Computed values

compound & symmetry & theory & result \\
\hline
yttrium indium selenide (YInSe$_2$) & R$\bar{3}$m, No. 166 & DFT-r2SCAN & E$_f$ -1.5 eV atom⁻¹ \\
yttrium telluride (Y$_4$Te$_7$) & P$\bar{4}$2m, No. 111 & DFT-r2SCAN & cell volume per atom 30 Å³/atom \\